Calculated properties

PET-OMat-S (machine-learned potential) run on Ni3GeSi2 in P2_1/m, no. 11 finished: softest optical mode frequency at q = 0 (negative if unstable) = 106.6 cm^-1